DFT results

PBEsol run on Fe₃CoPt₄ (P4/mmm) finished: min. optical phonon freq. at Γ (imag. as negative) = 55.76 cm⁻¹
PBEsol run on Mo₂CoNiSi₂ (R3m) finished: min. optical phonon freq. at Γ (imag. as negative) = 107.6 cm⁻¹
PBEsol run on Mn3Si (Pmmn) (remark: doubtful) finished: min. optical phonon freq. at Γ (imag. as negative) = 102.5 cm⁻¹
PBEsol run on Fe₂GeSi (P4/mmm) finished: min. optical phonon freq. at Γ (imag. as negative) = 154.3 cm⁻¹
PET-MAD-S 1.6 (machine-learned potential) run on SrMgGaGe₂ (I4̄m2) finished: min. optical phonon freq. at Γ (imag. as negative) = 89.37 cm⁻¹
PET-OMat-S (machine-learned potential) run on Rh₃Ga₂Al₂ (R3̄m) finished: min. optical phonon freq. at Γ (imag. as negative) = 95.39 cm⁻¹
SevenNet-l3i5 (machine-learned potential) run on PdNi₄ (C2/m) finished: min. optical phonon freq. at Γ (imag. as negative) = 113.0 cm⁻¹
EAM (force field) run on CoPt₃Cu₂ (Pmm2) finished: min. optical phonon freq. at Γ (imag. as negative) = 54.62 cm⁻¹